Calculated properties

According to BLYP, a (101)-oriented VMo₄GeSi₂ surface (I4/mcm) (film thickness 4.3 Å) has a density of states within about 0.2 eV of the Fermi level of 0.621 states/eV per atom.
At the PET-OMat-S (machine-learned potential) level, the (110) surface of V4Cr5 (I4/mmm) (6.1 Å film) shows a surface energy of 2.8 J/m².